DFT results

With r²SCAN+rVV10, we obtain for BiRhSe (space group P213) an E_f of -0.50 eV atom⁻¹.

Calculations on the (010) facet of Na3BiO4 (space group P2/c) with r2SCAN meta-GGA yield a surface energy per unit area of 0.71 J/m2.

With r2SCAN meta-GGA, we obtain for MgIn2GeO6 (space group R3) a ρ of 6.38 g/cm3, a decomposition energy (negative if stable) of 39 meV per atom and a cohesive energy of 4.78 eV atom⁻¹.

With r²SCANh, we obtain for MgZn15Si8O32 (space group C2) an E_f of -2.33 eV atom⁻¹.

Calculations on the (001) surface of Y2Ir (space group Pnma) with r2SCAN meta-GGA yield a r2SCAN-calculated energy of nondissociative adsorption of CH4 of -0.15 eV.

Calculations on cubic PbTiO3 (space group Pm-3m) with r2SCAN meta-GGA yield a K_0 of 193 GPa. In the lab, PbTiO3 (tetragonal perovskite, P4mm) shows a bulk modulus of 82.4 GPa (298 K, Birch-Murnaghan fit with K0' fixed at 4, high-pressure X-ray diffraction).

With r2SCAN meta-GGA, we obtain for the (103) facet of LaZn2PN4 (space group I-42m) a surface energy per unit area of 1.69 J/m2.

With r2SCAN meta-GGA, we obtain for the (0001) facet of NiCu15 (space group P-6m2) (spin-unpolarized) a surface energy per unit area of 1.57 J/m2.

Calculations on In on Te's site in alpha-TeO2 (space group P41212) with r²SCAN, against HSE06's band edges yield a donor level below the CBM of 3.37 eV, an acceptor ionization energy ΔE_A from the valence band edge of 0.78 eV, a depth ΔE of the deepest defect level from the closer of E_c and E_v of 0.78 eV, a defect luminescence band maximum of 2.25 eV and a classical capture barrier of 1.15 eV.

With r2SCAN meta-GGA, we obtain for ScAsTe (space group P4/nmm) a G of 34 GPa and an elastic modulus (E) of 87 GPa.

With r2SCAN meta-GGA, we obtain for Ag2GeTe2S (space group Cmc21) a K_0 of 46 GPa.

With r2SCAN meta-GGA, we obtain for Pd4Cu5Ge (space group P-1) a total magnetic moment per atom of 0.00 μB per atom.